crystal; system; functional; remark; result
gaseous Fe(O2CH)2; name: bis(formato)iron; PBE0-D3(BJ)//ωB97X-D3(BJ); not checked against measurements; "vertical ionization energy 9.16 eV; adiabatic ionization energy 8.73 eV; adiabatic electron affinity (the anion is rearranged) 1.14 eV; anion vertical detachment energy (the anion is rearranged) 2.15 eV"
gaseous Pd(CO)2; name: dicarbonylpalladium; CCSD(T)//ωB97X-D3(BJ); not checked against measurements; "vertical ionization energy 8.61 eV; adiabatic ionization energy 8.47 eV; vertical electron affinity 0.24 eV; adiabatic electron affinity 0.45 eV; anion vertical detachment energy 0.52 eV"
gaseous Hf(OEt); name: ethoxohafnium; ωB97M-V//ωB97X-D3(BJ); "not checked against measurements; spin-contaminated"; vertical ionization energy 6.20 eV
gaseous InMe3(C2H4); name: (ethylene)trimethylindium; r2SCAN-D4//ωB97X-D3(BJ); not checked against measurements; "vertical ionization energy 8.33 eV; adiabatic ionization energy 7.45 eV; adiabatic electron affinity 0.53 eV; anion vertical detachment energy 1.69 eV"
gaseous InO2; name: indium dioxide; ωB97M-V//ωB97X-D3(BJ); not checked against measurements; "vertical ionization energy 9.66 eV; vertical electron affinity 3.40 eV; adiabatic electron affinity 3.54 eV; anion vertical detachment energy 3.69 eV"
gaseous Fe(CO)4(OH2); name: aquatetracarbonyliron; r2SCAN-D4//ωB97X-D3(BJ); "not checked against measurements; the double hybrid and the other functionals disagree"; "vertical ionization energy 7.90 eV; adiabatic ionization energy 7.20 eV; vertical electron affinity 1.08 eV; adiabatic electron affinity (the anion is in loosely held pieces) 2.39 eV"
gaseous TiCp2Me; name: bis(cyclopentadienyl)(methyl)titanium; r2SCAN-D4//ωB97X-D3(BJ); not checked against measurements; "vertical ionization energy 6.18 eV; adiabatic ionization energy 6.17 eV; vertical electron affinity 0.17 eV; adiabatic electron affinity 0.39 eV; anion vertical detachment energy 0.40 eV"
gaseous Mg(NH2)2; name: diamidomagnesium; r2SCAN-D4//ωB97X-D3(BJ); not checked against measurements; "vertical ionization energy 7.96 eV; adiabatic ionization energy 7.98 eV; adiabatic electron affinity 0.30 eV; anion vertical detachment energy 0.82 eV"
gaseous ZnH2; name: zinc dihydride; B2GP-PLYP-D3(BJ)//ωB97X-D3(BJ); not checked against measurements; "vertical ionization energy 10.71 eV; adiabatic ionization energy 10.50 eV"
gaseous InO; name: indium monoxide; ωB97M-V//ωB97X-D3(BJ); not checked against measurements; "vertical ionization energy 9.09 eV; adiabatic ionization energy (the cation is in loosely held pieces) 8.91 eV; adiabatic electron affinity 2.10 eV; anion vertical detachment energy 2.20 eV"
gaseous Ru(OH); name: hydroxoruthenium; ωB97M-V//ωB97X-D3(BJ); not checked against measurements; "vertical ionization energy 7.80 eV; adiabatic ionization energy 7.68 eV"
gaseous BaI2; name: barium diiodide; CCSD(T)//ωB97X-D3(BJ); not checked against measurements; "vertical ionization energy 8.65 eV; adiabatic ionization energy (the cation is rearranged) 7.88 eV; adiabatic electron affinity 1.23 eV"
gaseous ZrF4(thf); name: tetrafluoro(tetrahydrofuran)zirconium; r2SCAN-D4//ωB97X-D3(BJ); not checked against measurements; "vertical ionization energy 10.58 eV; adiabatic ionization energy (the cation is in loosely held pieces) 9.61 eV"
gaseous HfMe3; name: trimethylhafnium; B2GP-PLYP-D3(BJ)//ωB97X-D3(BJ); not checked against measurements; "vertical ionization energy 6.54 eV; adiabatic ionization energy 6.18 eV; vertical electron affinity 0.41 eV; adiabatic electron affinity 0.53 eV; anion vertical detachment energy 0.54 eV"
gaseous SbFCl2; name: dichlorofluoroantimony; PBE0-D3(BJ)//ωB97X-D3(BJ); not checked against measurements; "vertical ionization energy 10.88 eV; adiabatic ionization energy 10.63 eV; vertical electron affinity 0.42 eV; adiabatic electron affinity 1.75 eV; anion vertical detachment energy 3.49 eV"
gaseous Y(OMe)3; name: trimethoxoyttrium; r2SCAN-D4//ωB97X-D3(BJ); not checked against measurements; "vertical ionization energy 8.25 eV; adiabatic ionization energy 8.32 eV; vertical electron affinity 0.37 eV; adiabatic electron affinity 0.54 eV; anion vertical detachment energy 0.69 eV"